With r2SCAN, we obtain for Zr on Y's site next to interstitial O in cubic Y2O3 (Ia-3) (charge -1, C1 symmetry, local vibrational mode: the 2nd highest of 3) (remark: may lie within the host's longitudinal optical band) a modal KE fraction (O neighbor, 2.50 Å from defect O) of 0.28, a fractional contribution of the defect's oxygen atom to the kinetic energy of the mode of 0.16, a modal KE fraction (O neighbor, 2.64 Å from defect O) of 0.11, a modal KE fraction (O neighbor, 2.53 Å from defect O) of 0.04, a modal KE fraction (O neighbor, 2.70 Å from defect O) of 0.04 and a modal KE fraction (O neighbor, 2.71 Å from defect O) of 0.04.

With r2SCAN+rVV10, we obtain for the reaction Si-O + NH3 → Si-NH2 + H-O of one molecule with one Si-O bond in densified a-SiO2 (a single typical 1.62 Å bond between the attacked Si (bound to 4 O) and the leaving O (bound to 2 Si, bond angle 125°)) (remark: this method missed its lab check on reaction energies; the glass is a bond-switching model; other bonds change too) a ΔG of reaction at 25 °C, 1 bar per gas of 1.89 eV, a ΔG of reaction at 400 °C, 1 bar per gas of 2.55 eV and a ΔG of reaction at 900 °C, 1 bar per gas of 3.37 eV.

With r2SCAN, we obtain for an O atom (bonded to 1 In and 2 Ga; to 2 In and 2 Ga without the defect; 2.14 Å from the defect) at an O vacancy (charge +2; the missing O was bonded to 2 In and 2 Ga; nearest metals Ga at 2.3 Å, Ga at 2.3 Å, In at 2.4 Å, In at 2.4 Å and In at 3.6 Å) in a-InGaO (In:Ga = 2:1) (remark: not checked against measurements; a learned potential made the glass; without the cell's charged background, about 0.2 eV higher per unit of positive charge; with the core hole its sign may differ) an initial-state O 1s core-level shift (CLS) from the mean O binding energy in the defect-free film of 0.65 eV and an initial-state O 1s core-level binding energy shift relative to the same atom in the defect-free structure of 0.56 eV.

Calculations on an O atom (neighbours Ga at 1.88 Å (which has 5 O), Ga at 1.88 Å (4 O), Ga at 2.06 Å (5 O)) in amorphous In-Ga oxide (In:Ga = 1:5) (defect-free, quenched sample 5, 1 eV broadening, energy scale calibrated to ZnO's measured peak) with r2SCAN with a full core hole (remark: not checked against measurements; a learned potential made the glass) yield an O K-edge absorption cross section at the 1st of 3 peaks of 1.36 Mb, an O K-edge XAS peak cross-section (peak 2 of 3) of 0.88 Mb and an oxygen K-edge X-ray absorption cross section at peak 3 of 3 of 0.50 Mb.